First-principles data

- the reaction HCHO* → HCO* + H* on Mo(110) precovered with 2.7 CH2CHCH2 per nm², 1.12 nm² cell: rev-vdW-DF2 (remark: not checked against measurements) reaction energy at infinite separation of the adsorbed species -0.62 eV
- HfNI2(ads) → HfNI(ads) + I(ads) on HfN(100) with mixed Hf/N termination: optB88-vdW//rev-vdW-DF2 (remark: this method puts whole depositions too far uphill) reaction energy at infinite separation of the adsorbed species 0.31 eV
- decomposition of SiH2I2* to SiHI2* + H* over Ni/Si-terminated NiSi(111) in the presence of coadsorbed PF3 (2.6 nm⁻²), surface cell area 1.16 nm²: RPBE//rev-vdW-DF2 (remark: not checked against measurements; it may split as it lands; an adsorbed state may be short-lived) reaction energy at infinite separation of the adsorbed species -0.77 eV
- CH3NH(ads) → CH3N(ads) + H(ads) on tetragonal MoSi2(110) (Mo/Si termination): RPBE//rev-vdW-DF2 (remark: not checked against measurements) reaction energy at infinite separation of the adsorbed species -0.27 eV
- OH-covered a-SiO2 with 4.1 OH sites per nm², reaction O-H* + O-SiMe(OMe)2* → (O)2SiMe(OMe)* + MeOH (later ligand exchange; following O-H* + SiMe(OMe)3 → O-SiMe(OMe)2* + MeOH; the grafted Si is bonded to one O of the surface), 1.45 nm² supercell: rev-vdW-DF2//r2SCAN+rVV10 (remark: not checked against measurements; one patch of a glass that a learned potential made) E(separated products) − E(initial state) 0.66 eV, reaction energy to the bound products, pre-desorption 0.33 eV, ΔE_des (gaseous product) 0.33 eV
- the reaction AlClI* → AlI* + Cl* on Al-terminated NiAl(100): rev-vdW-DF2 (remark: this method puts whole depositions too far uphill) reaction energy at infinite separation of the adsorbed species -0.48 eV
- surface step BH3* + F* → BH2* + HF* on an Ir(211) slab carrying 12.8 preadsorbed F atoms per nm², surface cell area 1.09 nm²: RPBE//rev-vdW-DF2 (remark: not checked against measurements; the layer rearranges into a higher form than its reference, and a lower one may exist; a bond is so stretched that an adsorbate may be little more than its pieces; an adsorbed state may be short-lived) reaction energy at infinite separation of the adsorbed species 0.00 eV
- reaction AlH2(EtCp)* → AlH2* + (EtCp)* on Al/Ru-terminated RuAl(110): optB88-vdW//rev-vdW-DF2 (remark: this method puts whole depositions too far uphill; an adsorbate's ring lies on the surface, and has nearly left its metal) reaction energy at infinite separation of the adsorbed species 0.11 eV
- otherwise H-covered AlN(0001), reaction Ga(C2H5)3(g) + NH2* → NH(Ga(C2H5)2)* + C2H6(g) (exchange with a surface group; the two bonds swap partners) at a surface Al atom, H on three top atoms in four, a neighbouring Al bears H, 1.00 nm² cell: rev-vdW-DF2//r2SCAN+rVV10 (remark: not checked against measurements; the surface rearranged as it relaxed) ΔE_rxn from the separated reactants to the separated products -1.10 eV, reaction energy to the adsorbed product state, referenced to the separated reactants, before desorption -1.66 eV, energy required to desorb the gaseous product 0.56 eV
- amorphous phase of La2Si2O7, reaction Si-O + H2 → Si-H + H-O of one molecule with one Si-O bond, averaged over 3 representative bonds: r2SCAN on r2SCAN+rVV10 geometries (remark: the same calculation in r2SCAN+rVV10 missed its lab check on reaction energies; a learned potential made the glass; the search is unsure in glasses with a metal; at some sites the attacked bond doesn't fully break) reaction energy relative to the gas-phase molecule and the pristine glass (negative = exothermic) 1.69 eV
- Al(C2H5)2(acac)* → Al(C2H5)2* + acac* step on the Al-terminated (10-11) facet of Ni2Al3, acac: acetylacetonate: RPBE//rev-vdW-DF2 (remark: this method puts whole depositions too far uphill) reaction energy at infinite separation of the adsorbed species 0.34 eV
- amorphous phase of SrTiO3, reaction Sr-O + HCl → Sr-Cl + H-O of one molecule with one Sr-O bond, one representative site: d(Sr–O) = 2.59 Å, attacked Sr neighbors 7 O, leaving O neighbors 1 Ti + 3 Sr, ∠Sr–O–X = 89°, 97°, 110° from this bond: r2SCAN+rVV10 (remark: this method missed its lab check on reaction energies; a learned potential made the glass; other bonds change too; the search is unsure in glasses with a metal; the molecule falls apart with no barrier; includes a lasting rearrangement of the glass) reaction energy relative to the gas-phase molecule and the pristine glass (negative = exothermic) -0.38 eV
- cyclo[C(O)CCHCHCHCCHCH]_ad → CHCHCCHCHCHCCO_ad on the (100) surface of Rh: rev-vdW-DF2 (remark: not checked against measurements) reaction energy at infinite separation of the adsorbed species -1.16 eV
- CH3CH2C* → CH3CHC* + H* step on the (101) face of Al/Cu-terminated θ-CuAl2: rev-vdW-DF2 (remark: not checked against measurements) reaction energy at infinite separation of the adsorbed species 0.01 eV
- reaction Al(N(CH3)2)2Cl* → Al(N(CH3)2)Cl* + N(CH3)2* on Al/Cu-terminated η2-CuAl(001) (axes b < c < a): r2SCAN+rVV10//rev-vdW-DF2 (remark: this method puts whole depositions too far uphill) reaction energy at infinite separation of the adsorbed species 0.50 eV
- splitting of adsorbed SiBr3 into adsorbed SiBr2 and one bromine adatom on the silicon-terminated (210) face of HfSi (axis lengths b < c < a): rev-vdW-DF2 (remark: not checked against measurements) reaction energy at infinite separation of the adsorbed species -0.42 eV
- clean m-HfO2(-111), etch step *OH + *OH → *O + H2O(g) (H2O forming from OH and a neighbouring OH; once the site has reacted with 2 HF), 1.31 nm² surface cell: rev-vdW-DF2//r2SCAN+rVV10 (remark: not checked against measurements; the initial surface may have a lower form; the reference surface relaxed to a lower form) energy of reaction to the adsorbed products, desorption energy not included 1.07 eV
- formation of C* and O* from surface-bound CO on the (0001) facet of Ru with preadsorbed F at an areal density of 11.8 nm⁻², surface cell area 1.02 nm²: r2SCAN+rVV10//rev-vdW-DF2 (remark: not checked against measurements) reaction energy at infinite separation of the adsorbed species 1.62 eV
- SiH2SiH2(ads) → 2 SiH2(ads) on Ti5Si3(0001) with Si/Ti termination: optB88-vdW//rev-vdW-DF2 (remark: not checked against measurements; the program warned about an electronic state) reaction energy at infinite separation of the adsorbed species -0.57 eV
- amorphous hydrogenated silicon with 10 at.% hydrogen content (simulated as H12Si108), reaction Si-Si + HCl → Si-Cl + H-Si of one molecule with one Si-Si bond, lowest value found among bonds of this type: r2SCAN on r2SCAN+rVV10 geometries (remark: the same calculation in r2SCAN+rVV10 missed its lab check on reaction energies; a learned potential made the glass; some cells of the glass have a lower form) reaction energy relative to the gas-phase molecule and the pristine glass (negative = exothermic) -1.48 eV
- Ge(001)-(2×1)-H surface, reaction SiH3(g) + H* → SiH4(g) (abstraction by a radical) at a surface Ge atom, 2.56 nm² surface cell: HSE06-D3(BJ)//r2SCAN+rVV10 (remark: not checked against measurements) ΔE_rxn from the separated reactants to the separated products -0.85 eV, reaction energy to the adsorbed product state, referenced to the separated reactants, before desorption -1.20 eV, energy required to desorb the gaseous product 0.34 eV
- clean GaAs(110), etch step *AsH2 + *AsH → *As + AsH3(g) (AsH3 forming from AsH2 and a neighbouring AsH; once the site has reacted with 3 HBr), 1.35 nm² surface cell: rev-vdW-DF2//r2SCAN+rVV10 (remark: not checked against measurements; other bonds change too; the initial surface may have a lower form) reaction energy (to the separated products, at the best site found) 0.81 eV
- amorphous WO3, reaction W-O + H2 → W-H + H-O of one molecule with one W-O bond, at one 1.69 Å bond picked as typical, with the attacked W bonded to 5 O, and the leaving O to 1 W: r2SCAN+rVV10 (remark: this method missed its lab check on reaction energies; a learned potential made the glass; its cells are open ones, with large voids; the search is unsure in glasses with a metal; reducing the cations instead may be far more favourable; the attacked bond doesn't fully break) reaction energy relative to the gas-phase molecule and the pristine glass (negative = exothermic) 0.90 eV
- the reaction Pt(CH3)3(Cp)* → Pt(CH3)2(Cp)* + CH3* on Pt(111): rev-vdW-DF2 (remark: this method puts whole depositions too far uphill; an adsorbate's ring lies on the surface, and has nearly left its metal) reaction energy at infinite separation of the adsorbed species -2.21 eV
- the reaction H2* → 2 H* on Al/Sc-terminated Al3Sc(111) precovered with 4.3 N(CH3)2 per nm², 1.16 nm² cell: r2SCAN+rVV10//rev-vdW-DF2 (remark: not checked against measurements) reaction energy at infinite separation of the adsorbed species -0.40 eV
- Si2H6(ads) → 2 SiH3(ads) on TaSi2(10-12) (Si-terminated) with a preadsorbed Cl coverage of 9.2 nm⁻², surface cell area 1.53 nm²: r2SCAN+rVV10//rev-vdW-DF2 (remark: not checked against measurements; the surface itself rearranges; the layer rearranges into a lower form than its reference; it may split as it lands; the layer rearranges into a higher form than its reference, and a lower one may exist; the layer has a lower arrangement that the search missed; may include a further rebuilding of the surface; the layer is metastable) reaction energy at infinite separation of the adsorbed species 1.39 eV
- fluorinated α-Al2O3 (0001) surface with an F coverage of 15.3 nm⁻², ligand transfer F* + SnCl4 → Cl* + SnFCl3, which hands Cl to a top Al atom (originally bonded to 3 O and 3 F), 1.37 nm² surface cell: r2SCAN+rVV10 (remark: not checked against measurements; a surface atom is also pulled from its site) reaction energy to the adsorbed products, referenced to the separated reactants, excluding desorption 2.17 eV
- cleavage of AlBrI2* into AlI2* + Br* on a D0₂₃ ZrAl3(110) slab terminated by Al: optB88-vdW//rev-vdW-DF2 (remark: this method puts whole depositions too far uphill) reaction energy at infinite separation of the adsorbed species -0.12 eV
- reaction Zr(CH3O)(MeCp)2(CH3)* → Zr(CH3O)(MeCp)(CH3)* + (MeCp)* on Si-terminated ZrSi2(021) (axes c < a < b): rev-vdW-DF2 (remark: this method puts whole depositions too far uphill) reaction energy at infinite separation of the adsorbed species -0.73 eV
- Pd(111) with a terrace Cl coverage of 1.0 nm⁻², etch step *Pd + *Cl → PdCl(g) (the Pd is an adatom, and takes Cl from the terrace), 1.05 nm² surface cell: rev-vdW-DF2//r2SCAN+rVV10 (remark: not checked against measurements; its electronic state is in doubt) energy of reaction to the adsorbed products, desorption energy not included 0.02 eV, reaction energy to the adsorbed product in its most stable configuration found -0.12 eV
- otherwise H-covered 3C-SiC(001)-2×1, reaction H(g) + SiH3* → SiH2* + H2(g) (abstraction by a radical) at a surface Si atom, a neighbouring Si bears H, 1.52 nm² cell: ωB97M-V//r2SCAN+rVV10 (remark: not checked against measurements) ΔE_rxn from the separated reactants to the separated products -0.67 eV, reaction energy to the adsorbed product state, referenced to the separated reactants, before desorption -0.70 eV, energy required to desorb the gaseous product 0.03 eV
- hydroxylated (010) surface of β-Ga2O3 with terminal and bridging OH densities of 5.8 and 5.8 nm⁻², respectively, reaction O-In(NMe2)2* + H2O → O-In(NMe2)(OH)* + HNMe2 (co-reactant's ligand exchange; following O-H* + In(NMe2)3 → O-In(NMe2)2* + HNMe2; the grafted In is bonded to one O and two OH of the surface), 1.37 nm² surface cell: rev-vdW-DF2//r2SCAN+rVV10 (remark: not checked against measurements; other bonds change too) ΔE_rxn from the separated reactants to the separated products -0.03 eV, energy required to desorb the gaseous product 1.04 eV